Calculated properties

r2SCAN+rVV10 predicts that the etch step (*N)2(*NH)Si(OH) + HCl(g) → (*N)(*NH)SiCl(OH) + *NH (HCl breaking the Si-N back bond (to *N)) on β-Si3N4(0001) with 6.0 OH and 6.0 NH per nm² (1.50 nm² cell) (remark: this method missed its lab check on barriers; the surface is metastable, as it has a lower form) has an E$_{a}$ (from the adsorbed state) of 3.00 eV, an energy of the transition state with respect to the infinitely separated reactants of 2.64 eV and an E$_{a}$,rev (from an intermediate) of 2.53 eV.
HSE06-D3(BJ)//r2SCAN+rVV10 predicts that the etch step (*O)2SiF2 + CF3(g) → (*O)SiF2(CF3) + *O• (CF3• breaking the Si-O back bond, from the Si side) on amorphous SiO$_{2}$ with an areal fluorine density of 4.1 atoms/nm² (cleaving the 1.61 Å bond of one Si at the site, initially bound to F (1.56, 1.58 Å) and O (1.60, 1.61 Å), 1.45 nm² slab cell) (remark: this method missed its lab check on barriers; a lower path may exist; one patch of a glass that a learned potential made; one site of one small amorphous model; semilocal DFT tends to lower or remove radicals' barriers; the surface is metastable, as it has a lower form) has an E$_{a}$ (from the adsorbed state) of 2.83 eV, an energy of the transition state with respect to the infinitely separated reactants of 2.73 eV, a reverse activation barrier of 0.11 eV and a ΔE‡_overall (maximum of E$_{j}$ − E$_{i}$ with state j after state i) of 2.83 eV.
r2SCAN+rVV10 gives the reaction I* + H* → HI(g) (recombinative desorption) at two top atoms that surface each other across a trough (Si-I and Ge-H) on otherwise H-covered Si(110) (1.25 nm² cell) (remark: this method missed its lab check on barriers; no saddle was found) a ΔE‡ of 2.89 eV.
HSE06-D3(BJ)//r2SCAN+rVV10 predicts that the etch step *InCl2 + Cl2(g) → *InCl2-Cl + Cl (on 1 As and 1 In) (Cl2 splitting its Cl-Cl bond; once the site has reacted with 2 Cl2) on pristine In$_{0.5}$Ga$_{0.5}$As(110) surface (1.46 nm² surface cell) (remark: not checked against measurements; a barrierless path may exist; a lower path may exist; a surface atom is also pulled from its site; the alloy is an ordered stand-in; the saddle may be that of another motion) has an activation energy from an intermediate of 0.43 eV, an E$_{TS}$ − E$_{separated}$ reactants of -0.38 eV and a maximum energy climb along the reaction path, from any state to a later one of 0.43 eV.
rev-vdW-DF2//r2SCAN+rVV10 predicts that the reaction Hf(NMe2)4 → C8H23HfN4* + H* (by C-H scission, on the surface's metal atoms; Hf(NMe2)4 = tetrakis(dimethylamido)hafnium) on Mo(110) with a (2×1) overlayer of 0.5 ML O in threefold hollow sites (1.12 nm² supercell) (remark: r2SCAN+rVV10 missed its lab check on barriers; a lower path may exist; crowded by its periodic images; other bonds change too; the adsorbed molecule has a nearly broken bond) has an activation barrier relative to the adsorbed state of 0.74 eV.
RPBE//r2SCAN+rVV10 gives the reaction OH* + EtOH → OEt* + H2O (EtOH = ethanol) on O-terminated TiN(111) with 1 ML O on the sites of the next N layer and H on 1/3 of the O atoms (0.93 nm² supercell) (remark: r2SCAN+rVV10 missed its lab check on barriers) an activation barrier relative to the adsorbed state of 2.56 eV and an energy of the transition state with respect to the separated reactants of 2.39 eV.
r2SCAN+rVV10 predicts that the etch step (*Si)SnF3 + HF(g) → *SiH + SnF4(g) (HF breaking the last Sn-Si back bond; once the site has reacted with 2 F2; Sn in place of the reacting Si atom) on (100) silicon with a 2×1 dimer reconstruction and every dimer atom singly F-terminated (1.18 nm² surface cell) (remark: this method missed its lab check on barriers) has an E$_{a}$ (from the adsorbed state) of 1.87 eV and an energy of the transition state with respect to the infinitely separated reactants of 1.38 eV.
optB88-vdW//r2SCAN+rVV10 predicts that the reaction O-H* + HfCp2Cl2 → O-Hf(C5H5)2Cl* + HCl (HfCp2Cl2 = dichlorobis(cyclopentadienyl)hafnium) on non-crystalline HfO$_{2}$ with 6.7 surface OH groups per square nanometer (1.19 nm² supercell) (remark: r2SCAN+rVV10 missed its lab check on barriers; one patch of a glass that a learned potential made) has an activation barrier relative to the adsorbed state of 0.82 eV and an energy of the transition state with respect to the separated reactants of -0.68 eV.
HSE06-D3(BJ)//r2SCAN+rVV10 predicts that the reaction Ru(dmbd)(CO)2* + H2 → Ru(dmbd)(CO)2(H2) (which leaves the surface) on amorphous Al2O3 with 7.2 OH per nm², carrying the product of Ru(dmbd)(CO)3 → Ru(dmbd)(CO)2* + CO (1.11 nm² cell) (remark: not checked against measurements; one patch of a glass that a learned potential made; the slab has a lower form) has an activation barrier relative to the adsorbed state of 0.75 eV, an energy of the transition state with respect to the separated reactants of 0.62 eV, a reaction energy from the separated reactants to the adsorbed products of 0.03 eV, a ΔE, separated reactants → separated products of 0.85 eV and a by-product desorption energy of 0.82 eV.
HSE06-D3(BJ)//r2SCAN+rVV10 with a ωB97M-V cluster correction predicts that the reaction AsCl3(g) → AsCl2* + Cl* (dissociative adsorption) at two bonded surface atoms (bare Ge and bare Ge) on otherwise hydrogen-terminated Ge(110) surface (1.36 nm² surface cell) (remark: r2SCAN+rVV10 missed its lab check on barriers) has an E$_{a}$ from the adsorbed state of 0.27 eV, an E$_{TS}$ − E(separated reactants) of -0.32 eV, a barrier for the reverse reaction of 1.96 eV and an overall barrier height, largest energy difference between any state and a later, higher one of 0.27 eV.
ωB97M-V//r2SCAN+rVV10 predicts that the reaction GaCl3(g) + H* → GaCl2* + HCl(g) (exchange with a surface group; the molecule's Cl atom bonds to the surface group's H atom, and the rest of the molecule stays on the surface) at a surface N adatom on H-passivated GaN(0001) (2×2) surface with N adatoms (1.05 nm² surface cell) (remark: not checked against measurements; the saddle may be that of another motion) has an E$_{a}$ from the adsorbed state of 3.39 eV, an E$_{TS}$ − E(separated reactants) of -0.10 eV, a barrier for the back reaction of the adsorbed products of -0.03 eV and an overall activation energy, largest rise from any state to a later one, with desorption included of 3.85 eV.
r2SCAN+rVV10 predicts that the reaction Al-O + NH3 → Al-NH2 + H-O of one molecule with one Al-O bond in amorphous HfAl2O5 (at the bond with the lowest transition state found) (remark: barely checked against measurements; a learned potential made the glass; probably about 0.2 eV too low, to judge by coupled cluster on molecules; the search is unsure in glasses with a metal; includes the molecule's move from another atom, where it may react more easily) has an E$_{TS}$ − E(lowest state of the molecule beside the bond) of 0.32 eV.
ωB97M-V//r2SCAN+rVV10 gives the reaction O-H* + MoO2Cl2 → O-MoO2Cl* + HCl on non-crystalline Ta$_{2}$O$_{5}$ with 4.7 surface OH groups per square nanometer (1.27 nm² supercell) (remark: r2SCAN+rVV10 missed its lab check on barriers; a higher saddle may lie on the way; a lower path may exist; a proton moves first, over the path's highest saddle; includes a surface proton's move; one patch of a glass that a learned potential made; other bonds change too; the slab has a lower form) an activation barrier relative to the adsorbed state of 0.50 eV.
r2SCAN+rVV10 gives the reaction MoCp2H2 → MoH(C5H5)2* + H* (MoCp2H2 = bis(cyclopentadienyl)dihydridomolybdenum) on bare Cu(111) surface (0.88 nm² supercell) (remark: this method missed its lab check on barriers) an activation barrier relative to the adsorbed state of 0.56 eV and an energy of the transition state with respect to the separated reactants of -0.87 eV.
RPBE//r2SCAN+rVV10 predicts that the etch step *NbBr3 + *Br → NbBr4(g) (the Nb is an adatom, and takes Br from the terrace) on Nb(110) with a terrace Br coverage of 0.8 nm⁻² (1.23 nm² surface cell) (remark: not checked against measurements; the saddle may be that of another motion) has a kinetic barrier of 0.48 eV and an E$_{TS}$ − E$_{products}$(ads) of 0.19 eV.
ωB97M-V//r2SCAN+rVV10 with a CCSD(T) cluster correction gives the reaction PH3(g) + H* → PH2* + H2(g) (exchange with a surface group; the two bonds swap partners) at a surface Si atom on hydrogen-covered silicon (001)-2×1 surface with a single subsurface carbon atom immediately under the reacting site (2.36 nm² surface cell) (remark: not checked against measurements) an E$_{a}$ from the adsorbed state of 2.40 eV, an E$_{TS}$ − E(separated reactants) of 2.15 eV, a barrier for the back reaction of the adsorbed products of 2.40 eV and an overall activation energy, largest rise from any state to a later one, with desorption included of 2.40 eV.
RPBE//r2SCAN+rVV10 predicts that the reaction Si2H6(g) → Si2H5* + H* (dissociative adsorption; Si2H5 goes to the Ga atom and H to the Si atom) at the two atoms of one dimer (bare Si and bare Ga) on clean Si(001)-2×1 (2.36 nm² cell) (remark: r2SCAN+rVV10 missed its lab check on barriers; one fragment hasn't reached its own site) has an E$_{a}$ from the adsorbed state of 0.45 eV, an E$_{TS}$ − E(separated reactants) of 0.53 eV and an overall barrier height, largest energy difference between any state and a later, higher one of 0.53 eV.
HSE06-D3(BJ)//r2SCAN+rVV10 gives the reaction O-H* + InMe2(dmp) → O-InMe(dmp)* + CH4 (first ligand exchange; dmp = 3-dimethylaminopropyl) on hydroxylated β-Ga$_{2}$O$_{3}$(010) with 5.8 terminal and 5.8 bridging OH/nm² (1.37 nm² surface cell) (remark: r2SCAN+rVV10 missed its lab check on barriers; a higher saddle may lie on the way; a lower path may exist) an E$_{a}$ from the adsorbed state of 0.76 eV, an E$_{TS}$ − E(separated reactants) of -0.16 eV and an overall activation energy, largest rise from any state to a later one, with desorption included of 0.76 eV.